At the VASP (PBE, rigid bands) level, F|Ge2|CH3 at −2.5% strain with 22×10¹² holes per cm² shows a band gap change due to the Stark effect of 15 meV and a capacitance-equivalent thickness (CET) of 1.80 nm.
According to our DFT code (LDA, rigid bands), F|Ge1Si1|F at −2.5% strain with 6×10¹² holes per cm² has a band gap change due to the Stark effect of 62 meV.